Computed values

Task: estimate the r²SCAN+rVV10 result for AuBaP (Cmcm).
Answer: formation energy per atom -0.99 eV/atom

Task: estimate the r²SCAN+rVV10 result for C17H16ClN3O2 (P-1).
Answer: formation energy per atom -0.12 eV/atom

Q: What does DFT (r2SCAN) give for SrAgAsO4 (Imma)?
A: The formation energy per atom is -1.76 eV/atom.

Q: What does DFT (r2SCAN) give for AlGaSe6Zn3 (R3)?
A: The formation energy per atom is -0.85 eV/atom.

Task: estimate the DFT (r2SCAN) result for Al2Ga3Sc (Cmmm).
Answer: formation energy per atom -0.26 eV/atom

Task: estimate the DFT (r2SCAN) result for CuFeZn3 (P21/m).
Answer: formation energy per atom -0.01 eV/atom

Q: What does DFT (r2SCAN) give for FeHf6Sb2 (P-62m)?
A: The formation energy per atom is -0.44 eV/atom.

Q: What does DFT (r2SCAN) give for ordered Ba0.125Ca0.875 (Fm-3m)?
A: The formation energy per atom is 0.02 eV/atom.